Task: estimate the DFT-r2SCAN result for the (100) surface of ZrTiTe3 in P21/m (13.5 Å film).
Answer: work function 4.99 eV

Q: What does vdW-DF3-opt1 give for orthorhombic RhTi3(001) in Cmcm (13.1 Å slab)?
A: The work function is 4.36 eV.

Q: What does DFT-PBEsol give for tetragonal Pd2La2Te(100) in P4/mbm (7.8 Å slab)?
A: The work function is 2.78 eV.

Task: estimate the DFT-HSE06 result for monoclinic InCu2SeS2(010) in Cc (17.4 Å slab).
Answer: work function 6.04 eV

Q: What does HISS+SOC give for a (111) film of Cu2P (about 12 Å thick, with Au for the outermost Cu) (remark: doubtful)?
A: The work function is 4.63 eV.

Q: What does DFT-PBEsol give for the (11-20) surface of rhombohedral Mo2C (molybdenum hemicarbide) in R-3m (7.4 Å slab)?
A: The work function is 4.12 eV.
As measured, Mo2C (phase not stated) has a work function of 4.74 eV.

Q: What does DFT-PBEsol give for trigonal Ni5Pd(10-10) in P-3m1 (8.8 Å slab)?
A: The work function is 4.96 eV.

Task: estimate the DFT-HSE06 result for the (10-10) surface of Hf6ZrTi2 in P6/mmm (8.4 Å film).
Answer: work function 3.28 eV

Q: What does v2-sregTM give for orthorhombic NbZr2Hf2N5(010) in Imm2 (9.0 Å slab)?
A: The work function is 2.35 eV.

Q: What does DFT-PBEsol give for the (110) surface of TiNi2Cu in P4/mmm (6.4 Å film)?
A: The work function is 4.73 eV.

Task: estimate the HISS result for the (110) surface of HfZr3CN3 in P4mm (11.4 Å film).
Answer: work function 2.20 eV

Task: estimate the DFT-PBEsol result for a film, in (010) orientation, of NiSc2As (ca. 9 Å thick, in the ordered crystal's own setting, outermost Ni sites occupied by Pd).
Answer: work function 4.03 eV

Task: estimate the DFT-PBEsol result for rhombohedral V2Ti2CN3(11-20) in R-3m (4.4 Å slab).
Answer: work function 3.93 eV

Q: What does DFT-PBEsol give for tetragonal PtU2C2(110) in I4/mmm (4.9 Å slab)?
A: The work function is 2.57 eV.

Q: What does DFT (LDA) give for cubic ZnCuAuRh(110) in F-43m (10.6 Å slab)?
A: The work function is 5.19 eV.

Q: What does mBEEF give for a 2D sheet of monoclinic TiTa2HfSe8 in Cm (2-layer slab)?
A: The work function is 5.32 eV.